| formula | system | theory | remark | core-level N 1s binding energy (from the vacuum level of the adsorbate-free surface, calibrated to one measured line) [eV] |
|---|---|---|---|---|
| a-HfO2 (6.7 OH/nm²) | N atom (bonded to 2 C and Al; accepting an H bond from O) of intact adsorbed Al(NMe2)3, θ = 0.84 nm⁻² | r2SCAN ΔSCF on r2SCAN+rVV10 geometries | its lab check passed, but had no case like this; one small patch, and a learned potential made the glass; at best metastable, as a reacted form is lower | 402.85 |